Simulation summary

DFT-HSE06 run on Si, Ca interstitial defect, charge +1, spin 1/2, about C3v symmetry, nucleus: Si with 4 Si at 2.35 to 2.36 Å, 8.07 Å from the atom with the most spin, mean of 6 alike (remark: probably depends on the cell's size; the isotropic part lacks core polarization) finished: smallest-magnitude principal value of the ²⁹Si hyperfine tensor = -13.9 MHz, ²⁹Si principal hyperfine coupling constant (intermediate in magnitude) = -14.0 MHz, ²⁹Si A-tensor eigenvalue of greatest magnitude = -14.4 MHz
DFT-HSE06 run on 4H-CSi, Cl–vacancy complex (Cl_C–V_Si), 4H polytype, charge +2, spin 3/2, on the hexagonal site of Si and the quasi-cubic site of C, about Cs symmetry, nucleus: Si with 4 C at 1.84 to 1.89 Å, 1.84 Å from the atom with the most spin, mean of 4 alike (remark: a state with opposed spins is lower; the ground state is unsure; the isotropic part lacks core polarization) finished: smallest-magnitude principal value of the ²⁹Si hyperfine tensor = 10.6 MHz, ²⁹Si principal hyperfine coupling constant (intermediate in magnitude) = 10.9 MHz, ²⁹Si A-tensor eigenvalue of greatest magnitude = 11.4 MHz